First-principles data

rock-salt TaC (Fm-3m), +1.2% uniaxial strain along [001] by DFT-PBEsol → ρ(300 K) 15.8 μΩ-cm [measured: unstrained TaC (Fm-3m): resistivity 25 μΩ cm (298 K)]
NbVC₂ (P6̄m2) by DFT-r2SCAN → K0 246 GPa
Al₂BP₃ (I4̄m2), +1% uniaxial deformation along [100] by DFT-PBEsol → lowest zone-center optical phonon frequency (negative if imaginary) 119.0 cm^-1, directionally averaged lattice thermal conductivity κL at room temperature 42.55 W/(m K), lattice thermal conductivity perpendicular to the c axis at room temperature 47.38 W/(m K), direction-averaged lattice contribution to the thermal conductivity at room temperature with every element isotopically pure 42.90 W/(m K)
CaMoO4 (I41/amd) by DFT-PBE (remark: doubtful) → hole eff. mass (directional harmonic avg.) 7.903 m_e